[RPBE ΔSCF on r2SCAN+rVV10 geometries] pristine (001) facet of C54-type TiSi2, surface Ti atom (bonded to 8 Si, and to S of the adsorbate; 0.1 Å below the adsorbate-free surface's top heavy atom) beside reacted SOCl2 (split into S (on Si and Ti), O (on Si and Ti) and 2 × Cl (on Ti)), θ = 0.64 nm⁻² (remark: its lab check passed, but had no case like this; the thin slab distorts; the surface is metastable, as it has a lower form; its calibration, in a metal, may not carry over; other products may be lower): core-level Ti 2p3/2 binding energy (from the Fermi level, calibrated to one measured line) = 453.82 eV
[PBEsol ΔSCF on r2SCAN+rVV10 geometries] clean TiN(100), surface Ti atom (bonded to 5 N, and to Zn of the adsorbate; 0.1 Å below the adsorbate-free surface's top heavy atom) beside the adsorbed product of the step ZnEt* → Zn* + Et* (earlier: ZnEt2 dissociates at its bond to Et), θ = 0.86 nm⁻² (remark: its lab check passed, but had no case like this; its calibration, in a metal, may not carry over; the product may have lower forms): core-level Ti 2p3/2 binding energy (from the Fermi level, calibrated to one measured line) = 454.78 eV
[PBEsol ΔSCF on r2SCAN+rVV10 geometries] anatase TiO2(001) hydroxylated to 4.7 terminal OH groups/nm², surface Ti atom (bonded to 5 O, and to I of the adsorbate; 1.6 Å below the adsorbate-free surface's top heavy atom; one of 3 alike) beside intact adsorbed HfI4, θ = 0.78 nm⁻² (remark: its lab check passed, but had no case like this; the real surface's full reconstruction is left out; its calibration, in a metal, may not carry over; less sure, as electrons probably drifted into a level that the hole pulls down; less sure for a transition metal in a compound): core-level Ti 2p3/2 binding energy (from the vacuum level of the adsorbate-free surface, calibrated to one measured line) = 462.65 eV
[LAK ΔSCF on r2SCAN geometries] TiN(001)/a-HfO2/TiN(001) (+5.2 O/nm²), Ti atom (bonded to 5 N at 2.00 to 2.13 Å and 1 F at 2.17 Å; bonded to the added F; 4.1 Å into the electrode from the electrode's other outer plane) at interstitial F (2.3 Å into the electrode from the electrode's outer plane) in a stack (remark: atoms' shifts narrowly missed their lab check; one small model of the interface; the stack has a lower, rebuilt form; includes a wider rearrangement of the stack; atoms move off their sites; a lower structure may be missing): core-level Ti 2p3/2 binding energy (from the Fermi level, calibrated to one measured line) = 454.83 eV, core-level Ti 2p binding-energy shift (relative to the mean line inside the electrode without the defect) = -0.10 eV